Calculated properties

formula  system  theory  remark  log₁₀ of the equilibrium fractional surface coverage of the undissociated molecule at 250 °C, reactions excluded
SiOCH, modeled as methylated amorphous SiO2 with 2.8 Si-CH3 and 1.4 OH per nm²  (1-ethyl-1,4-cyclohexadiene)(ethylbenzene)ruthenium adsorbed on a full inhibitor layer of bis(dimethylamino)dimethylsilane (bound by SiMe2(NMe2)2 + H* → SiC4H12N* + C2H7N; 0.7 per nm²), in-plane cell area 1.45 nm², pressure of the gas 10 Pa  transition-state theory on ωB97M-V//r2SCAN+rVV10  not checked against measurements; one patch of a glass that a learned potential made; the slab may have a lower form; with estimated vibrations  -8.1